Within r²SCAN, LaY$_{7}$O$_{12}$ (space group C2/c) (at 300 K) is found to have a median free path (heat carriers) of 110 nm, a median speed (heat carriers) of 3.2 km/s and a median lifetime (heat carriers) of 29 ps.
Within HSE06 + SOC, holes in CdO (space group Fm-3m) is found to have a Seebeck coefficient at 300 K (doping 1e+18 per cm³) of 758 μV/K, a Seebeck coefficient at 300 K (doping 1e+19 per cm³) of 560 μV/K, a Seebeck coefficient at 300 K (doping 1e+20 per cm³) of 364 μV/K and a Seebeck coefficient at 300 K (doping 1e+21 per cm³) of 180 μV/K.
Fe2(SeO3)3 (space group P63/m) (at 600 K) was studied in r2SCAN+U, where its median speed (heat carriers along the best direction) equals 2.3 km/s and its median lifetime (heat carriers along the best direction) equals 4.6 ps.
Within r2SCAN + SOC, mobile electrons in double perovskite Sr$_{2}$ZnMoO$_{6}$ (space group I4/m) is found to have a Seebeck coefficient at 300 K (doping 1e+18 per cm³) of -660 μV/K, a Seebeck coefficient at 300 K (doping 1e+19 per cm³) of -463 μV/K, a Seebeck coefficient at 300 K (doping 1e+20 per cm³) of -270 μV/K and a Seebeck coefficient at 300 K (doping 1e+21 per cm³) of -112 μV/K.
Ba2YbTaO6 (space group Fm-3m) was studied in r²SCAN, where its net moment equals 0.10 μB/atom.
CaLaFeMoO$_{6}$ (space group Pc) was studied in r2SCAN+U and HSE06, where its strongest infrared line equals 253 cm-1, its strongest infrared line's intensity equals 1436 km/mol, its total infrared intensity equals 12294 km/mol and its highest polar longitudinal frequency equals 710 cm-1.
Within HSE06 + SOC, Bi$_{3}$ScS$_{6}$ (space group R-3) is found to have a undoped carriers of each sign (900 K) of 9e+15 per cm³.
Within r2SCAN + SOC, p-type carriers in PbO$_{2}$ (space group Pnma) (remark: The undoped crystal's own electrons and holes change the coefficient by 10 μV/K or more up to 10²¹ per cm³ at 300 K, up to 10²¹ at 600 K and up to 10²¹ at 900 K, and the second set's often at heavier doping and lower temperature too. Those values, of which some even have their sign reversed, hang on the overlap, and on giving electrons and holes the same relaxation time. r2SCAN can close a real gap. HSE06 gives these bands a gap of 0.50 eV) is found to have a highest power factor over relaxation time (300 K) of 13 ×10¹⁰ W/(m K² s), a highest power factor over relaxation time (600 K) of 17 ×10¹⁰ W/(m K² s) and a highest power factor over relaxation time (900 K) of 8.2 ×10¹⁰ W/(m K² s).
Within r2SCAN+rVV10 and r2SCAN, Hg$_{2}$Cd$_{3}$SeS$_{4}$ (space group I-4m2) is found to have an elastic constant (C11) of 86.4 GPa, an elastic constant (C12) of 41.0 GPa, an elastic constant (C13) of 55.7 GPa, an elastic constant (C33) of 70.2 GPa, an elastic constant (C44) of 18.5 GPa and an elastic constant (C66) of 7.9 GPa.
Hf$_{6}$CoBi$_{2}$ (space group P-62m) was studied in PBEsol + SOC, where its resistivity at 300 K (a) equals 180 μΩ cm and its resistivity at 300 K (c) equals 30 μΩ cm.
Within r2SCAN + SOC, electrons in chalcopyrite AgInS2 (space group I-42d) (remark: The undoped crystal's own electrons and holes change the coefficient by 10 μV/K or more up to 10¹⁸ per cm³ at 900 K, and the second set's often at heavier doping and lower temperature too. Those values hang on the gap, and on giving electrons and holes the same relaxation time. r2SCAN usually makes a gap too narrow. HSE06 gives these bands a gap of 1.48 eV) is found to have a highest power factor over relaxation time (300 K) of 1.4 ×10¹⁰ W/(m K² s), a highest power factor over relaxation time (600 K) of 3.9 ×10¹⁰ W/(m K² s) and a highest power factor over relaxation time (900 K) of 7.1 ×10¹⁰ W/(m K² s).
Cu2Ga2SeS3 (space group C2) was studied in r2SCAN + SOC (remark: The undoped crystal's own electrons and holes change the coefficient by 10 μV/K or more up to 10¹⁸ per cm³ at 900 K, and the second set's often at heavier doping and lower temperature too. Those values hang on the gap, and on giving electrons and holes the same relaxation time. r2SCAN usually makes a gap too narrow. HSE06 gives these bands a gap of 1.93 eV), where its undoped conductivity over relaxation time (best conducting, 600 K) equals 0.00014 ×10¹⁸ per Ω m s, its undoped conductivity over relaxation time (best conducting, 900 K) equals 0.0088 ×10¹⁸ per Ω m s, its undoped conductivity over relaxation time (second, 600 K) equals 0.00012 ×10¹⁸ per Ω m s, its undoped conductivity over relaxation time (second, 900 K) equals 0.0083 ×10¹⁸ per Ω m s, its undoped conductivity over relaxation time (third, 600 K) equals 0.00012 ×10¹⁸ per Ω m s and its undoped conductivity over relaxation time (third, 900 K) equals 0.0078 ×10¹⁸ per Ω m s.
Mobile electrons in Al$_{2}$SeO$_{6}$ (space group Pnnm) was studied in r2SCAN + SOC, where its Seebeck coefficient at 900 K (doping 1e+18 per cm³) equals -696 μV/K, its Seebeck coefficient at 900 K (doping 1e+19 per cm³) equals -499 μV/K, its Seebeck coefficient at 900 K (doping 1e+20 per cm³) equals -310 μV/K and its Seebeck coefficient at 900 K (doping 1e+21 per cm³) equals -162 μV/K.
Electrons in Ga2Te3 (space group I41md) was studied in r2SCAN + SOC (remark: The undoped crystal's own electrons and holes change the coefficient by 10 μV/K or more up to 10¹⁸ per cm³ at 900 K, and the second set's often at heavier doping and lower temperature too. Those values hang on the gap, and on giving electrons and holes the same relaxation time. r2SCAN usually makes a gap too narrow. HSE06 gives these bands a gap of 1.41 eV), where its Seebeck coefficient at 300 K (doping 1e+18 per cm³) equals -501 μV/K, its Seebeck coefficient at 300 K (doping 1e+19 per cm³) equals -306 μV/K, its Seebeck coefficient at 300 K (doping 1e+20 per cm³) equals -137 μV/K and its Seebeck coefficient at 300 K (doping 1e+21 per cm³) equals -41 μV/K.
Within r2SCAN + SOC, p-type carriers in Cs$_{3}$PdH$_{5}$ (space group P4/mbm) is found to have a Seebeck coefficient at 600 K (doping 1e+18 per cm³) of 554 μV/K, a Seebeck coefficient at 600 K (doping 1e+19 per cm³) of 358 μV/K, a Seebeck coefficient at 600 K (doping 1e+20 per cm³) of 173 μV/K and a Seebeck coefficient at 600 K (doping 1e+21 per cm³) of 54 μV/K.
Within HSE06 + SOC, mobile electrons in 6R-CaGe$_{2}$ is found to have a highest power factor over relaxation time (300 K) of 15 ×10¹⁰ W/(m K² s), a highest power factor over relaxation time (600 K) of 53 ×10¹⁰ W/(m K² s) and a highest power factor over relaxation time (900 K) of 96 ×10¹⁰ W/(m K² s).
CaCu5-type LaCu$_{5}$ was studied in r²SCAN, where its electron phonon coupling lambda equals 0.50, its three lowest branches share of lambda equals 46 %, its superconducting temperature equals 0.79 K, its superconducting temperature anisotropic equals 0.92 K, its superconducting temperature by McMillan's formula equals 0.93 K and its superconducting temperature by Allen and Dynes formula equals 0.95 K.
Within r²SCAN, Cs2NiFe(CN)6 (space group Fm-3m) is found to have a mean on site force constant (Cs) of 17 N/m, a mean on site force constant (Ni) of 176 N/m, a mean on site force constant (Fe) of 589 N/m, a mean on site force constant (C) of 712 N/m and a mean on site force constant (N) of 648 N/m.
KNbO$_{3}$ (space group Amm2) was studied in HSE, where its electronic permittivity equals 4.54, its refractive index equals 2.13, its birefringence equals 0.148, its reflectance below the gap equals 0.130 and its electronic polarisability equals 8.41 Å³ per formula unit. In the lab, it shows an electronic permittivity of 4.69, a refractive index of 2.33 (at 633 nm) and a size of the birefringence of 0.1789 (orthorhombic, single crystal, at 532 nm).
CuZn$_{2}$AlSe$_{4}$ (space group I-42m) (at 300 K) was studied in r²SCAN, where its lattice thermal conductivity (a) equals 8.2 W/(m K), its lattice thermal conductivity (b) equals 8.2 W/(m K) and its lattice thermal conductivity (c) equals 8.6 W/(m K).
Within r²SCAN, Lu2ZrO5 (space group Cmcm) (at 600 K) is found to have a lattice thermal conductivity (a) of 6.0 W/(m K), a lattice thermal conductivity (b) of 4.2 W/(m K) and a lattice thermal conductivity (c) of 6.5 W/(m K).
Mobile electrons in Hg$_{2}$SeS (space group I-42d) was studied in r2SCAN + SOC (remark: The undoped crystal's own electrons and holes change the coefficient by 10 μV/K or more up to 10¹⁸ per cm³ at 300 K, up to 10¹⁹ at 600 K and up to 10¹⁹ at 900 K, and the second set's often at heavier doping and lower temperature too. Those values hang on the gap, and on giving electrons and holes the same relaxation time. r2SCAN can close a real gap. HSE06 gives these bands a gap of 0.01 eV), where its highest power factor over relaxation time (300 K) equals 0.79 ×10¹⁰ W/(m K² s), its highest power factor over relaxation time (600 K) equals 2.4 ×10¹⁰ W/(m K² s) and its highest power factor over relaxation time (900 K) equals 4.9 ×10¹⁰ W/(m K² s).
Within r2SCAN+rVV10, BaCaS$_{2}$ (space group R-3m) is found to have a rms displacement at 298 K (Ba, c) of 0.096 Å, a rms displacement at 298 K (Ba, perpendicular to c) of 0.093 Å, a rms displacement at 298 K (Ca, c) of 0.092 Å, a rms displacement at 298 K (Ca, perpendicular to c) of 0.099 Å, a rms displacement at 298 K (S, c) of 0.095 Å and a rms displacement at 298 K (S, perpendicular to c) of 0.096 Å.
Within r2SCAN + SOC, mobile electrons in Ba$_{2}$ZnSbN (space group P2$_{1}$/m) (remark: The undoped crystal's own electrons and holes change the coefficient by 10 μV/K or more up to 10¹⁸ per cm³ at 600 K and up to 10¹⁹ at 900 K, and the second set's often at heavier doping and lower temperature too. Those values, of which some even have their sign reversed, hang on the gap, and on giving electrons and holes the same relaxation time. r2SCAN usually makes a gap too narrow. HSE06 gives these bands a gap of 0.96 eV) is found to have a highest power factor over relaxation time (300 K) of 13 ×10¹⁰ W/(m K² s), a highest power factor over relaxation time (600 K) of 29 ×10¹⁰ W/(m K² s) and a highest power factor over relaxation time (900 K) of 43 ×10¹⁰ W/(m K² s).